Calculated properties

BEEF-vdW against the same mixture predicts that tetragonal LiIrSi4 (space group I4/mcm) (compare: mixture) has a BEEF-vdW decomposition energy ΔEd (compound minus competing-phase mixture) of 34 meV/atom.
BEEF-vdW against the same mixture predicts that trigonal GeAsTe (space group P-3m1) (compare: mixture) has a BEEF-vdW decomposition energy ΔEd (compound minus competing-phase mixture) of 28 meV/atom.
BEEF-vdW against the same mixture gives tetragonal MgInN (space group P4/nmm) (compare: mixture) a BEEF-vdW decomposition energy ΔEd (compound minus competing-phase mixture) of 27 meV/atom.
BEEF-vdW against the same mixture predicts that C54 titanium digermanide (compare: mixture) has a BEEF-vdW decomposition energy ΔEd (compound minus competing-phase mixture) of 21 meV/atom.
BEEF-vdW against the same mixture predicts that monoclinic ordered TiGe0.5Si1.5 (space group C2) (compare: mixture) has a BEEF-vdW decomposition energy ΔEd (compound minus competing-phase mixture) of 54 meV/atom.
BEEF-vdW against the same mixture gives cubic RbCaH3 (rubidium calcium hydride) (space group Pm-3m) (compare: mixture) a BEEF-vdW decomposition energy ΔEd (compound minus competing-phase mixture) of -7 meV/atom.
BEEF-vdW against the same mixture gives AcNiGe2Si (space group I4mm) (compare: mixture) a BEEF-vdW decomposition energy ΔEd (compound minus competing-phase mixture) of -1 meV/atom.
BEEF-vdW against the same mixture gives tetragonal Li2TbO2 (space group I4/mmm) (compare: mixture) a BEEF-vdW decomposition energy ΔEd (compound minus competing-phase mixture) of 370 meV/atom.